Calculated properties

monoclinic HfO$_2$, pair made of a tin dopant on a hafnium site and a tungsten dopant on a hafnium site / HSE06 (remark: some electrons of W_Hf(-3) may be the host's own) / binding energy (positive if they attract) (Fermi level at the conduction band's bottom): -0.68 eV